First-principles data

crystal & system & theory & remark & stable charge with the Fermi level at the VBM of amorphous La2O3 [e] & stable charge with the Fermi level at the CBM of amorphous La2O3 [e] \\
\hline
oxygen vacancy near the a-La2O3/a-HfO2 interface & 3.5 Å from interface 2 in a-La2O3, coordinated by 4 La & HSE & one site in one model; shallow levels aren't counted; a nearby site is lower; a lower state of another sort isn't counted; includes a wider rearrangement of the stack; a lower structure may be missing & 2 & 0.00 \\